| Compound | Case | Functional | Remark | Ground-state QTAIM charge of Hf [e] | QTAIM charge of Hf in the presence of the core hole, including the hole's charge [e] |
|---|---|---|---|---|---|
| bare, unpassivated (-111) surface of the monoclinic polymorph of HfO2 | surface Hf atom (bonded to 6 O and H; 0.9 Å below the adsorbate-free surface's top heavy atom; one of 2 alike) beside intact adsorbed trisilylamine, adsorbate coverage of 0.76 per nm² | r²SCAN on r²SCAN+rVV10 geometries | at best metastable, as a reacted form is lower | 2.62 | 2.71 |